Computed values

Within GGA-PBE, ZrGa2-type TiAl2 is found to have a total magnetic moment per atom of 0.00 μB per atom. RbLu2F7 in Cmmm, no. 65 was studied in r2SCAN+rVV10, where its atomic volume equals 16.1 Å³ per atom. Within HSE, RbNaBeF4 in P3m1, no. 156 is found to have a calculated E_gap of 8.64 eV. Na2Ni3Fe2O10 in C2, no. 5 was studied in r²SCAN, where its total magnetic moment per atom equals 0.00 μB per atom. Ti2Ga3 in P4/m, no. 83 was studied in GGA-PBE, where its crystal density equals 6.39 g/cm³, its decomposition energy (negative if stable) equals -6 meV atom⁻¹, its atomisation energy per atom equals 4.14 eV/atom and its density of states at the Fermi level equals 0.59 per eV per atom. Rb2CoCl2F4 in I4/mmm, no. 139 was studied in r2SCAN+U, where its atomic volume equals 19.5 Å³ per atom. LuHS2 in P21/m was studied in HSE, where its calculated E_gap equals 2.82 eV. In the lab, CrF2 (distorted rutile, P21/c) shows an ordered moment of 4 μB (for Cr). Within r2SCAN+U, CrF2 in P21/c is found to have a largest atom-resolved magnetic moment of 3.12 μB, a net magnetization of 1.05 T and a magnetic energy difference ΔE = E_other − EFM (lowest-energy other order) of 2 meV per magnetic atom. K3V(O2)4 in I-42m, no. 121 was studied in DD-r2SCANH, where its calculated E_gap equals 5.30 eV. Within GGA-PBE, SrZnSn in P6_3/mmc, no. 194 is found to have a crystal density of 5.24 g/cm³, a decomposition energy (negative if stable) of -39 meV atom⁻¹, an atomisation energy per atom of 2.49 eV/atom and a density of states at the Fermi level of 0.16 per eV per atom. Within r2SCAN+rVV10, MgCoGe in P4/nmm, no. 129 is found to have a ΔEf of -0.21 eV/atom. KBeH3 in Pnma, no. 62 was studied in HSE, where its calculated lowest direct bandgap equals 5.42 eV. β-NaFeO2-type LiInS2 was studied in r²SCAN, where its ΔEf equals -1.14 eV/atom. Ba3(PO4)2 in R-3m was studied in r2SCAN+rVV10, where its total magnetic moment per atom equals 0.00 μB per atom. When AlN (P63mc) is measured, the formation enthalpy is -318.6 kJ/mol (hexagonal). Within r2SCANh, w-AlN is found to have a ΔEf of -1.66 eV/atom. Within r2SCAN+U, Ba2MnTcO6 in R3m, no. 160 is found to have a largest atom-resolved magnetic moment of 2.53 μB and a net magnetization of 0.00 T.